Computed values

HSE06 on r2SCAN geometries run on low-density a-InGaZnO₄ (ρ = 5.53 g/cm³), O atom (bonded to 2 In and 2 Zn at 2.00 to 2.35 Å), pristine, quenched model 1 (remark: such values missed their lab check; a learned potential made the glass; the sign means little, as η is near 1) finished: C_Q(¹⁷O) = 2.18 MHz
PBEsol ΔSCF on r2SCAN+rVV10 geometries run on amorphous SiO2 with 4.1 OH per nm², surface O atom (bonded to Si, and to Sn of the adsorbate; 0.2 Å below the adsorbate-free surface's top heavy atom; one of 2 alike) beside the adsorbed product of the step O-H* + O-Sn(NMe2)3* → (O)2Sn(NMe2)2* + HNMe2 (earlier: Sn(NMe2)4 binds at O-H and loses NMe2 as HNMe2), coverage 0.69 per nm² (remark: its lab check passed, but had no case like this; one small patch, and a learned potential made the glass; the surface is metastable, as it has a lower form; the product may have lower forms) finished: oxygen 1s ionisation energy referred to the adsorbate-free surface's vacuum level after calibration against a single measured line = 537.45 eV, binding energy offset of the oxygen 1s photoemission peak from the substrate's own peak = -0.71 eV